Simulation summary

We ran GGA-PBEsol on Ba2O8Sn3 in No. 12 (biaxially strained by -1.5% in the (001) plane) and found that its energy relative to the unstrained cell is 2.915 meV/atom and its mean in-plane stress, positive in tension is -1.950 GPa.
When I6MnNa2Sn in No. 146 is calculated with PET-OMat-S (machine-learned potential), the bulk modulus is 18 GPa.